{"compound": "gas-phase abstraction Si(CH3)3(N(CH3)2) + Cl → Si(CH3)3(N(CH2)(CH3)) + HCl", "method": "PBE0-D3(BJ)//ωB97X-D3(BJ)", "ΔH of reaction at 298 K [kJ/mol]": -58.3}
{"compound": "aluminum nitride", "system": "Ni_Al, defect conc. 1E20/cm3, q = -1, 2 unpaired e⁻, excl. free-carrier scattering", "method": "r2SCAN + T-matrix and Boltzmann transport", "remark": "this method missed its lab check on dopants that give free carriers; the defect's scattering is probably a little low; leaves out scattering by the defect's spin or reorientation", "average rate of phonon scattering by defects at 2 THz [ns⁻¹]": 2.6, "average rate of phonon scattering by defects at 3 THz [ns⁻¹]": 45, "average rate of phonon scattering by defects at 4 THz [ns⁻¹]": 200, "average rate of phonon scattering by defects at 6 THz [ns⁻¹]": 120, "average rate of phonon scattering by defects at 8 THz [ns⁻¹]": 89, "average rate of phonon scattering by defects at 12 THz [ns⁻¹]": 99}
{"compound": "a-InGaZnO (In:Ga:Zn = 3:2:1)", "system": "In atom (neighbours O at 2.06, 2.13, 2.25 and 2.54 Å; H at 1.71 Å; nearest metal Zn at 3.05 Å; 1.71 Å from the defect) at an O vacancy with one H 2.8 Å away (charge -1; as H on metal; the missing O was bonded to 4 In; the metals nearest to the vacant site are In at 1.7 Å, In at 2.0 Å, In at 2.2 Å, In at 2.4 Å and Ga at 3.4 Å)", "method": "r²SCAN", "remark": "such values missed their lab check, which had only other elements; a learned potential made the glass; it may ionize in a larger cell; metals trap two of the electrons, and in HSE06 such forms are almost never as stable as charge +1", "¹¹⁵In NMR quadrupolar coupling parameter C_Q [MHz]": -525, "EFG asymmetry parameter η": 0.36}
{"compound": "reactant complex of the gas-phase ligand exchange NbBr5 + Al(N(CH3)2)3 → Nb(N(CH3)2)Br4 + Al(N(CH3)2)2Br", "system": "singlet state", "method": "ωB97X-D3(BJ)", "d(Nb–Br) for the bond broken by the reaction [Å]": 2.51, "Mayer bond order of the reaction's scissile Nb–Br bond": 1.00, "d(Al–N) for the bond broken by the reaction [Å]": 1.82, "Mayer bond order of the reaction's scissile Al–N bond": 0.98, "r_Nb–N (bond formed during the reaction) [Å]": 4.01, "Mayer bond order for the niobium–nitrogen bond established in the course of the reaction": 0.06}